Simulation summary

We ran rev-vdW-DF2 on atomic Cl adsorbed on Al/Co-terminated CoAl(110) precovered with 7.7 Cl per nm² (0.91 nm² cell) (remark: this method missed its lab check on clean surfaces) and found that its adsorption energy (negative if bound) is -3.18 eV and its change in adsorption energy from the clean surface (positive if weaker) is 0.64 eV.
When Mo incorporated on the Si sublattice (Mo_Si) in TiSi (space group Pnma) is calculated with DFT (r2SCAN) (remark: not checked against measurements), the solution energy (against bulk Mo and bulk Si) is 2.96 eV.
When thermal ALD of Mo on Mo(111) from MoH2Cp2, then H2O (doses: 10 Pa for 2 s then 100 Pa for 10 s, with 5 s purges) is calculated with a mean-field microkinetic model on RPBE//rev-vdW-DF2 (worse than guessing on published processes) (remark: this model missed its lab check; the precursor already loosens a ligand as it lands; the model has no sink for the precursor's carbon, so any that stays limits growth; no sign that the precursor is stable; saturation is unsure, as dense layers rebuild the surface), the highest temperature of the ALD window (scanned from 50 to 400 °C) is 400 °C.
When Sr incorporated on the Al sublattice (Sr_Al) in wurtzite AlN (space group P63mc) (charge +1, spin 1, about Cs symmetry) is calculated with DD-PBE0 on HSE06 geometries, the net spin on all the Al atoms is 0.00 electrons, the net spin on all the N atoms is 1.90 electrons and the net spin on all the Sr atoms is 0.11 electrons.
We ran PBEsol on HSE06 geometries on Li incorporated on the Ga sublattice (Li_Ga) in zinc-blende GaP (charge -1, spin 1/2, about C3v symmetry, nucleus: Ga with 4 P at 2.33 to 2.38 Å, 6.01 Å from the atom with the most spin, mean of 3 alike) and found that its net spin on the atom (in its Voronoi cell) is 0.009 electrons.
We ran PBE0-D3(BJ)/SMD//B3LYP-D4 on the conversion of H2O and Ge(OH)(GeH3)2(OGeH3) to GeH3(OH) and Ge(OH)2(GeH3)2 in an aqueous medium (undissociated molecules at 1 mol/L in pure water, no explicit solvent) (remark: checked against only a few measurements) and found that its Gibbs energy of reaction at 25 °C is -4.4 kJ/mol.
We ran r2SCAN ΔSCF on r2SCAN+rVV10 geometries on an In atom (in C6H18ClInSbSi2; bonded to Cl and Sb, and to 2 O of the surface) of the adsorbed product of the step O-InCl2* + Sb(SiMe3)3 → O-InCl(Sb(SiMe3)2)* + SiMe3Cl (earlier: InCl3 monomer binds at O-H and loses Cl as HCl) on α-cristobalite SiO2(101) with 4.9 single silanols per nm² (coverage 0.61 per nm²) (remark: not checked against measurements; the product may have lower forms; less sure, as electrons probably drifted into a level that the hole pulls down) and found that its core-level In 3d5/2 binding-energy shift (relative to In bonded to 3 Cl in gaseous InCl3) is -2.50 eV and its final-state (screening) part of the In 3d5/2 shift (relative to In bonded to 3 Cl in gaseous InCl3) is -1.28 eV.
When the gas-phase abstraction Ni(EtCp)2 + CH3 → Ni(cyclo[C(CHCH3)CHCHCHCH])(EtCp) + CH4 is calculated with r2SCAN-D4//ωB97X-D3(BJ) (remark: the same calculation in ωB97M-V missed its lab check on transition metals' reaction enthalpies), the reaction enthalpy at 298 K is -102.6 kJ/mol.
We ran harmonic transition-state theory on RPBE//rev-vdW-DF2 on the dissociation of adsorbed RuCl2(CO)3 into adsorbed RuCl(CO)3 and Cl on CH3-precovered Ru(0001) (3.9 CH3 per nm²) (1.02 nm² cell) (remark: may be too fast, as any rise to the separated fragments isn't counted) and found that its log10 of the reaction probability per collision from the gas (300 °C, if the layer doesn't block it) is 0.0.
We ran r2SCAN+rVV10 on O2 adsorbed on bare tetragonal SrTiO3(001) with TiO2 termination (coverage 0.83 per nm², intact) (remark: the real surface's reconstruction is left out) and found that its deformation energy of the surface is 0.01 eV, its deformation energy of the adsorbate is 0.00 eV, its interaction energy of the deformed adsorbate and surface is -0.26 eV, its nonlocal dispersion term of the adsorption energy is -0.10 eV, its zero-point energy change on adsorption is 0.02 eV and its highest harmonic wavenumber of the adsorbate is 1613 cm-1.
When vanadium incorporated on the Mg sublattice in rock-salt MgO (charge +3, atom: Mg with 6 O at 2.04 to 2.16 Å, 3.0 Å from the defect) is calculated with PBEsol ΔSCF on r2SCAN geometries (remark: such values missed their lab check, which had only other elements; the frozen core may make Mg's shifts 10 to 20% too large), the core-level Mg 2p binding-energy shift (relative to the perfect crystal) is 1.17 eV.
When the AsH3 adsorption complex on clean Ta(110) (coverage 0.81 per nm², reacted: split into As (on Ta) and 3 × H (on Ta), 3 As-H bonds opened) is calculated with r2SCAN+rVV10, the shortest bond from adsorbate As to surface Ta is 2.53 Å and the shortest bond from adsorbate H to surface Ta is 1.99 Å.
When In–O bond cleavage by F⁻ in the indium silicate cluster model In(OH)2(H2O)-OSi(OH)3 in aqueous solution (3 further explicit waters, etchant at 1 mol/L, a path on which the metal first binds the new group) is calculated with ωB97M-V/C-PCM//B3LYP-D4 (remark: this method missed its lab check; the change with temperature is unreliable; the metal has fewer neighbors than in many solids, so may react far more easily than its film; the metal may hold too few waters; ωB97M-V's barriers on metals are below measured ones; forms with a further bridge, which can be much lower, were left out), the log10 of the Eyring rate per bond in s⁻¹ (80 °C, 1 mol/L of etchant) is 9.1.
We ran rev-vdW-DF2//r2SCAN+rVV10 on the removal of one surface atom as Ge(g) on Ge(110) whose top Ge atoms each carry one H, after 17.7 O per nm² have adsorbed (1.36 nm² cell) (remark: not checked against measurements; a rebuilt layer, which a real surface needn't reach; an upper bound) and found that its removal energy (at the easiest site found, with any ligands taken from the surface) is 7.49 eV.
We ran optB86b-vdW on a 6-layer stack of MoS2 in AbA BcB CaC AbA CaC AbA stacking (sites lettered from the bottom, anions in capitals) (remark: not checked against measurements) and found that its mean electrostatic potential at layer 2's atoms minus layer 1's (from the bottom) is -50.3 mV, its mean electrostatic potential at layer 3's atoms minus layer 2's (from the bottom) is -59.3 mV, its mean electrostatic potential at layer 4's atoms minus layer 3's (from the bottom) is -57.9 mV, its mean electrostatic potential at layer 5's atoms minus layer 4's (from the bottom) is 56.5 mV and its mean electrostatic potential at layer 6's atoms minus layer 5's (from the bottom) is -65.3 mV.
When a surface O atom (bonded to H and Ta, and to Mo of the adsorbate; 1.9 Å below the adsorbate-free surface's top heavy atom) beside intact adsorbed MoO2Cl2 on OH-terminated amorphous Ta2O5 (4.7 OH nm⁻²) (coverage 0.79 per nm²) is calculated with r2SCAN+rVV10 (remark: one small patch, and a learned potential made the glass; the surface is metastable, as it has a lower form), the bond length O-H is 0.96 Å, the bond length O-Ta is 2.20 Å and the bond length O-Mo (to the adsorbate) is 2.05 Å.
When the reaction Ru(acac)* → Ru* + acac* on Al/Ru-terminated RuAl(110) (acac: acetylacetonate) is calculated with r2SCAN+rVV10//rev-vdW-DF2 (remark: the same calculation in rev-vdW-DF2 missed its lab check; the slab's lower magnetic state isn't used), the activation barrier from the adsorbed reactant is 0.59 eV.
We ran hybrid DFT (HSE06) on As on Ga's site next to Ga on As's site in zinc-blende GaAs (space group F-43m) (charge -1, spin 1/2, about C3v symmetry, nucleus: As with 4 Ga at 2.45 to 2.46 Å, 3.93 Å from the atom with the most spin, mean of 6 alike) (remark: this charge is never the stable one; the isotropic part lacks core polarization; in a test radical the isotropic part was over 25% off the all-electron value) and found that its isotropic ⁷⁵As hyperfine coupling a is 67.5 MHz and its axial ⁷⁵As hyperfine coupling b (A∥ = a + 2b) is 3.49 MHz.
We ran binary-encounter-Bethe (BEB) theory on Hartree-Fock orbitals with an ωB97M-V threshold on gaseous CoCl2(thf) (name: dichloro(tetrahydrofuran)cobalt) (remark: not checked against measurements) and found that its total electron-impact ionization cross section at 10 eV is 0.0327 Å², its total electron-impact ionization cross section at 12 eV is 0.374 Å², its total electron-impact ionization cross section at 15 eV is 2.30 Å², its total electron-impact ionization cross section at 20 eV is 6.27 Å², its total electron-impact ionization cross section at 30 eV is 12.4 Å² and its total electron-impact ionization cross section at 50 eV is 17.9 Å².
When Si_Ga near the SiO2/GaN polar-face interfaces (3.3 Å into the GaN from interface 1, the Ga face, (0001), of GaN against SiO2, at a site bonded to 4 N) is calculated with hybrid DFT (HSE06) (remark: one site in one model; this method missed its lab check), the vertical level above valence band of GaN (charge 0 to +1) is 1.85 eV, the relaxation energy after the vertical transition (charge 0 to +1) is 1.09 eV and the mass-weighted displacement ΔQ between the charge states (+1/0) is 3.8 amu^½ Å.
When Hf incorporated on the Al sublattice next to Hf incorporated on the Al sublattice (Hf_Al–Hf_Al) in alpha-Al2O3 (charge +1, spin 1/2, about D3 symmetry, nucleus: Hf with 6 O at 2.01 to 2.15 Å, part of the defect and with the most spin, mean of 2 alike) is calculated with r2SCAN on HSE06 geometries, the net spin on the atom (in its Voronoi cell) is 0.335 electrons.
We ran r2SCAN on r2SCAN+rVV10 geometries on the reaction Te-O + NH3 → Te-NH2 + H-O of one molecule with one Te-O bond in TeO2 in the amorphous state (at one 1.95 Å bond picked for a low transition state, with the attacked Te bonded to 4 O, and the leaving O to 2 Te at an angle of 134° to the bond) (remark: the same calculation in r2SCAN+rVV10 missed its lab check on reaction energies; a learned potential made the glass; other bonds change too) and found that its reaction energy (from the free gas and the empty glass, negative if favourable) is 0.42 eV.
We ran RPBE//r2SCAN+rVV10 on the reaction 1/2 Cl2(g) → Cl(surface) on clean C(100)-(2×1) surface of diamond, with symmetric dimers, after uptake of 19.8 Cl atoms/nm² (1.01 nm² cell) (remark: r2SCAN+rVV10 missed its lab check on metals; a rebuilt layer, which a real surface needn't reach; r2SCAN+rVV10's magnetism here may be an artefact) and found that its mean reaction energy (from zero up to this coverage) is -0.24 eV and its mean reaction energy (from 15.8 per nm² up to this coverage) is 1.28 eV.
We ran PBEsol ΔSCF on r2SCAN+rVV10 geometries on a C atom (bonded to 3 H and C) of intact adsorbed EtSH on hydroxylated monoclinic HfO2(-111) slab carrying 2.3 terminal OH groups, 2.3 bridging OH groups and 2.3 H2O molecules per square nanometer of surface (coverage 0.76 per nm²) (remark: its lab check passed, but had no case like this) and found that its core-level C 1s binding energy (from the vacuum level of the adsorbate-free surface, calibrated to one measured line) is 290.06 eV.